Calculated properties

We ran harmonic transition-state theory on RPBE//rev-vdW-DF2 on the reaction MoCp2* + O* → Mo(Cp)* + cyclo[CH(O)CHCHCHCH]* on Mo(111) (remark: only an estimate, as no saddle converged) and found that its log10 of the site-normalized forward rate constant in s⁻¹ at unit coverages, 200 °C is -10.8, its log10 of the site-normalized forward rate constant in s⁻¹ at unit coverages, 300 °C is -6.7, its log10 of the site-normalized forward rate constant in s⁻¹ at unit coverages, 400 °C is -3.8 and its base-10 logarithm of the per-site reverse rate constant in s⁻¹ at 300 °C and unit coverages is -4.7. We ran harmonic transition-state theory on r2SCAN+rVV10//rev-vdW-DF2 on the reaction Ru(acac)2* + H* → Ru(acac)* + Hacac* on Ru(10-11) (Hacac: acetylacetone (enol), acac: acetylacetonate) (remark: the same calculation in rev-vdW-DF2 missed its lab check on barriers; only an estimate, as no saddle converged) and found that its log10 of the site-normalized forward rate constant in s⁻¹ at unit coverages, 200 °C is -7.6, its log10 of the site-normalized forward rate constant in s⁻¹ at unit coverages, 300 °C is -3.7 and its log10 of the site-normalized forward rate constant in s⁻¹ at unit coverages, 400 °C is -1.0.